DFT results

Compound  Space group  System  Theory  Remark  Result
gas-phase dissociation SiF2(NEt2)⁻ → SiF2⁻ + NEt2  -  -  ωB97M-V//ωB97X-D3(BJ)  not checked against measurements  D(0 K) 3.52 eV
CCHCHCHCHC* on Ir(111)  -  -  rev-vdW-DF2  -  net QTAIM charge on the adsorbate -0.74 e; ΔΦ upon adsorption (1 adsorbate per 1.03 nm²) -0.92 eV; upper end of the adsorbate's harmonic vibrational spectrum 3033 cm-1
P21/c Hf0.5Zr0.5O2 with 6.25% of the cations replaced by Ge  -  stress-free, one quasi-random Hf15Zr15Ge2O64 cell  r2SCAN  not checked against measurements  shortest edge length of the pseudo-cubic unit cell 5.119 Å; pseudocubic lattice parameter bpc, with apc ≤ bpc ≤ cpc 5.144 Å; longest cell edge in the pseudocubic setting 5.346 Å
Si(111) surface with each topmost Si atom capped by one CH3  -  O atom (in CO2; bonded to C) of reacted CO2 (turned into C2H3O2 (with CH3 from the slab, on Si)), coverage 0.87 per nm²  HSE06 ΔSCF on r2SCAN+rVV10 geometries  other products may be lower; less sure, as electrons probably drifted into a level that the hole pulls down  O 1s BE (vs. E_vac of the adsorbate-free surface, one-point calibration to experiment) 535.75 eV
Al on W's site in free-standing monolayer 2H-WS2  -  -  r2SCAN+rVV10  such values missed their lab check  (-/2-) level relative to the valence band maximum 2.06 eV; (-/2-) level's depth below the conduction band minimum -0.09 eV; (-1/-2) transition level referenced to vacuum -3.89 eV
antiparallel bilayer of PtSe2 on ZrS2 with its upper layer shifted 1/6 of the cell's long diagonal from AbC CbA stacking  -  sites lettered from the bottom, anions in capitals, strained to a common lattice, AbC AcB is at 1/3  r2SCAN+rVV10  not checked against measurements  stacking energy ΔE_stack relative to the AbC AcB registry 48.76 meV per unit cell; perpendicular distance between facing atomic planes of neighbouring layers 3.402 Å; potential step (top vacuum minus bottom vacuum) 124.4 mV
rutile TiO2 with 4 Al for Ti and 2 O vacancies in 12 formula units  -  lowest arrangement found, stress-free, space group Pmma  DD-PBE0 on r2SCAN+rVV10 geometries  not checked against measurements  theoretical band gap 3.88 eV
wurtzite GaN alloyed with Lu at 8.33% of the cation sites  -  (0001) film at +2% biaxial strain, one quasi-random Ga44Lu4N48 cell  r2SCAN  the same calculation in r2SCAN+rVV10 missed its lab check  basal-plane high-frequency permittivity ε∞,11, 3 ∥ c 5.68; ε∞ parallel to c 5.71
Ta self-diffusion in bulk bcc Ta  -  -  PBEsol  the same calculation in r2SCAN missed its lab check  migration barrier of the Ta vacancy 0.75 eV; migration barrier of the Ta self-interstitial 0.00 eV
sandwich of m-phase HfO2(010) between tungsten (110) slabs (oxygen content raised by 5.6 atoms per nm²)  -  O atom (bonded to 3 Hf at 2.06 to 2.15 Å; 4.6 Å into the monoclinic HfO2(010) from the electrode's outer plane) in a stack  PBEsol ΔSCF on r2SCAN geometries  atoms' shifts narrowly missed their lab check; one small model of the interface; the oxide's binding energies are probably too high  O 1s core-electron binding energy (CEBE) from the Fermi level, with one-line calibration to experiment 530.90 eV
Al3Nb  I4/mmm  0.2 at.% excess Al, D022 structure  r2SCAN + transition-state theory with r2SCAN vibrations  this method missed its lab check on diffusion in compounds; leaves out a mechanism that could be faster; a lower path may exist  activation energy for net-transport (non-tracer) diffusion of Al in the basal plane at 300 °C 3.75 eV; log10 D of Al (D in cm²/s, net transport, not tracer) at 100 °C, perpendicular to the c axis -50.6; log10 D of Al (D in cm²/s, net transport, not tracer) at 300 °C, perpendicular to the c axis -32.9; log10 D of Al (D in cm²/s, net transport, not tracer) at 400 °C, perpendicular to the c axis -28.0; D0 of Al for net transport (not tracer), ⟂ c 1 cm²/s; activation volume for net-transport (non-tracer) diffusion of Al in the basal plane 1.22 atomic volumes
polar orthorhombic (Pca21) ZrO2 with Al on 6.25% of the cation sites and compensating vacancies on 1.56% of the O sites  -  (111) film at 0% biaxial strain, one quasi-random Zr30Al2O63 cell, single domain, axis 1 the long one and 3 along the polarization as counted from fluorite  PBEsol  not checked against measurements; functionals disagree widely  33 component of the piezoelectric stress tensor e -1.61 C/m²
step in which adsorbed CHCHCHCHCHO and adsorbed O react to give adsorbed CHCHCCHCHO and adsorbed OH on Ru(0001)  -  -  r2SCAN+rVV10//rev-vdW-DF2  not checked against measurements  reaction energy E_rxn, non-interacting separate adsorbates 0.43 eV
[VO2Cl2]− in water  -  tetrahedral, singlet  B3LYP-D4/C-PCM with no outer waters  -  max. harmonic vib. freq. 1012 cm-1
gas-phase ion-pair formation e⁻ + TeMe(NCO) → TeMe⁺ + NCO⁻ + e⁻  -  -  r2SCAN-D4//ωB97X-D3(BJ)  not checked against measurements  Eth (thermochemical, 0 K) 7.42 eV
gas-phase bond fission of CrOBr3 yielding CrBr3 + O  -  -  PBE0-D3(BJ)//ωB97X-D3(BJ)  not checked against measurements  BDE at 0 K 3.73 eV
WAl5  No. 182  off-center Cl on the Al site, the 6g Al site  r2SCAN  not checked against measurements  ΔEf relative to the most stable Cl site (Al-rich limit set by E_f = 0 for a native defect) 1.19 eV; ΔEf relative to the most stable Cl site (W-rich limit set by E_f = 0 for a native defect) 0.00 eV; defect formation energy relative to the lowest-energy Cl site, with chemical potentials halfway between their extremes 0.00 eV
bare Ge(100), with buckled dimers (p(2×2))  -  reaction Hf(NEtMe)4 → Hf(NEtMe)3* + NEtMe* (dissociative adsorption), 1.28 nm² cell  r2SCAN+rVV10  not checked against measurements  adsorption energy before reaction (negative if bound) -2.78 eV; reaction energy with the separated reactants as the zero of energy, to the product -2.13 eV; energy of the product at the best site found, relative to the separated reactants -2.93 eV
CH2CC* → CHCC* + H* on the Al-terminated RuAl(100) surface  -  -  optB88-vdW//rev-vdW-DF2  not checked against measurements  reaction energy E_rxn, non-interacting separate adsorbates 0.26 eV
Fe_2 cluster on monolayer WSe2  -  lowest form found, unreacted with the surface  rev-vdW-DF2  the same calculation in r2SCAN+rVV10 missed its lab check; rests on an intact structure that is metastable against reacting with the surface  island binding energy per atom with respect to well-separated adatoms (> 0 if bound) 0.42 eV; energy cost of splitting off one atom as an isolated adatom 0.85 eV; energy per atom relative to the bulk metal 3.06 eV; cohesive energy per atom of the adsorbed cluster, including its bonding to the surface, vs. free atoms (positive = bound) 1.97 eV
Ga adatom on a free-standing graphene sheet with a C monovacancy edged by 3 N dopants, one on each rim site  -  where it lands  r2SCAN+rVV10  -  net atomic charge of Ga from Bader analysis 0.68 e; Ga magnetic moment (Hirshfeld) 0.00 Bohr magnetons; spin moment of the whole cell (N↑ − N↓) 0 Bohr magnetons; nearest-neighbour Ga–N distance 2.11 Å
Rh-terminated CsCl-type RhAl(111) with a flat, clean surface  -  primitive surface cell  PBEsol + Boltzmann transport  the same calculation in r2SCAN missed its lab check on pure metals  surface diffuseness 1 − p (0 = fully specular) 0.515; one surface's contribution to (ρ − ρ0)d in a thick film 14.30 μΩ cm nm; degree of diffuse electron scattering 1 - p without relaxation (0 when purely specular) 0.514; slope of film resistivity versus inverse thickness per surface, thick-film limit, if surface scattering were fully diffuse 27.78 μΩ cm nm
gas-phase EI fragmentation pathway RhI(CO)3 + e⁻ → [RhI(CO)2]⁺ + CO + 2e⁻  -  -  B2GP-PLYP-D3(BJ)//ωB97X-D3(BJ)  not checked against measurements  Eth (thermochemical, 0 K) 10.56 eV
polar Pca2_1 ZrO2(001) slab between the (111) faces of two rhodium electrodes shorted together  -  8 cation planes thick, fcc Rh strained to fit the film, abrupt single-domain model, polarization counted from cubic fluorite, planes counted from the interface that the polarization points away from  r2SCAN+rVV10  not checked against measurements  N(EF) in cation plane 1 0.044 per eV per cation; N(EF) in cation plane 2 0.0022 per eV per cation; N(EF) in cation plane 3 0.00015 per eV per cation; N(EF) in cation plane 4 1.2e-05 per eV per cation; N(EF) in cation plane 5 3.2e-05 per eV per cation; N(EF) in cation plane 6 0.00043 per eV per cation